compound, space group, functional, result
Ni2Bi3, R-3c, DFT-r2SCAN, mean Bader basin volume (Ni) 14.3 Å³; mean Bader basin volume (Bi) 27.4 Å³
HfK2MgTe4, #10, r2SCAN+rVV10, electron density of states mass 1.6 m_e; effective density of conduction states at 300 K 4.9e+19 per cm³; distance to the next conduction band 0.94 eV; hole mass 0.55 m_e; hole density of states mass 1.3 m_e; effective density of valence states at 300 K 3.6e+19 per cm³
Ba4O12Ru3Ta, #166, DFT-r2SCAN, volume 13.8 Å³/atom
P3Ti5, #62, DFT-r2SCAN, states at the Fermi level per eV per atom of its element (Ti 3d) 0.79; states at the Fermi level per eV per atom of its element (P 3p) 0.062